DFT results

Q: What does r2SCAN+rVV10 give for BaScMgBi2 (space group I-4m2, #119)?
A: The Vzz(Bi) is -29.6 ×10²¹ V/m², the Bi quadrupolar asymmetry parameter ηQ is 0.17, the absolute value of eQV_zz/h at the bismuth nucleus is 302 MHz and the max. NQR freq. (Bi) is 50.2 MHz.

Task: estimate the DFT-r2SCAN result for Ni5Al (space group Cmmm).
Answer: Bader volume averaged over Ni sites 12.0 Å3 and Bader volume averaged over Al sites 4.8 Å3

Task: estimate the r2SCAN+rVV10 shifted to the HSE06 gap result for HgCd2Se2S (space group Cmc21, #36).
Answer: index of refraction along a at a wavelength of 589 nm 2.71, n (E ∥ b, λ = 589 nm) 2.69 and refractive index nc at 589 nm 2.72

Q: What does DFT-r2SCAN give for CaCuAg2Al2 (space group Cmmm)?
A: The second-order elastic constant C44 is 55.5 GPa, the second-order elastic constant C55 is 43.1 GPa and the second-order elastic constant C66 is 35.5 GPa.

Task: estimate the r2SCAN+U result for Sr2FeCrO6 (space group P1, #1).
Answer: shear modulus 70.2 GPa, tensile modulus 181 GPa, lateral contraction ratio ν 0.29, ρ_calc 5.46 g/cm3, hydrostatic bulk modulus 136 GPa and universal elastic anisotropy index 1.1

Task: estimate the DFT-r2SCAN result for Ca2Ni3PtSb4 (space group P-4m2).
Answer: interband contribution to ε2 at 3 eV 9.5 and interband contribution to ε2 at 5 eV 7.9

Q: What does DFT-r2SCAN give for SrTiO3 (space group R-3)?
A: The m* of holes parallel to the (001) plane is 3.9 m_0 and the hole mass parallel to the c-axis is 6.0 m_0.

Task: estimate the r2SCAN+U result for FrCrF5 (space group Pnma, #62).
Answer: Vzz(Fr) 5.50 ×10²¹ V/m², Fr quadrupolar asymmetry parameter ηQ 0.36, Vzz(Cr) -7.77 ×10²¹ V/m², Cr quadrupolar asymmetry parameter ηQ 0.84, absolute value of eQV_zz/h at the chromium nucleus 28.2 MHz and max. NQR freq. (Cr) 15.7 MHz

Q: What does DFT-r2SCAN give for HfZn11Al (space group C2/m, #12)?
A: The second-order elastic constant C44 is 80.8 GPa, the second-order elastic constant C55 is 70.1 GPa, the second-order elastic constant C66 is 67.1 GPa, the second-order elastic constant C15 is 1.1 GPa, the second-order elastic constant C25 is -1.5 GPa and the second-order elastic constant C35 is -1.0 GPa.

Q: What does DFT-r2SCAN give for the 119Sn Mössbauer spectrum of Sr3Au4Sn4 (space group Immm)?
A: The mean IS (vs. CaSnO3 or SnO2) is 2.07 mm/s.

Task: estimate the r2SCAN+rVV10 shifted to the HSE06 gap result for BaYAgSe3 (space group Cmcm, #63).
Answer: index of refraction along a at a wavelength of 589 nm 2.80, n (E ∥ b, λ = 589 nm) 2.72 and refractive index nc at 589 nm 2.76

Q: What does DFT-r2SCAN give for Na4PbCe3S8 (space group R-3m, #166)?
A: The saturation magnetization is 0.020 T and the electron spin polarisation at εF is 33 %.